Simulation summary

optB86b-vdW gives a sheet of Ag2WSe4 [I-42m] (2 layers) a conduction band minimum below the vacuum level of 4.20 eV. DFT (LDA) gives a (110)-oriented chalcopyrite CuBSe2 surface (5.6 Å thick) a conduction band minimum below the vacuum level of 4.56 eV. HISS predicts that the (010) surface of ScIn3S6 [P21/m] (5.7 Å film) has a conduction band minimum below the vacuum level of 4.85 eV. HISS predicts that a (10-11)-oriented SrMg2As2 surface [No. 164] (10.1 Å thick) has a conduction band minimum below the vacuum level of 1.96 eV. DFT (r2SCAN) gives the (11-20) surface of Pb3SnS3Se [R3m] (4.2 Å film) a conduction band minimum below the vacuum level of 3.09 eV. DFT-PBEsol gives the (100) surface of CdSnWO6 [P42nm] (9.7 Å film) a conduction band minimum below the vacuum level of 5.29 eV. HSEsol predicts that a (110)-oriented TiVO4 surface [No. 20] (4.6 Å thick) has a conduction band minimum below the vacuum level of 5.03 eV. hybrid DFT (HSE06) gives the (110) surface of BaAg3Sb2 [C2/m] (4.4 Å film) a conduction band minimum below the vacuum level of 3.05 eV. DFT (r2SCAN) gives a (010)-oriented BaScAuSe3 surface [No. 11] (4.1 Å thick) a conduction band minimum below the vacuum level of 3.46 eV. hybrid DFT (HSE06) gives a (10-10) film of Rb2AgRhCl6 (about 12 Å thick (on the ordered crystal's own axes), with Cs for the outermost Rb) a conduction band minimum below the vacuum level of 2.76 eV. SOGGA gives a (100)-oriented ScBiO3 surface [No. 62] (8.8 Å thick) a conduction band minimum below the vacuum level of 3.28 eV. DFT (r2SCAN) gives the (001) surface of BaSO4 [Pnma] (7.1 Å film) a conduction band minimum below the vacuum level of 0.93 eV.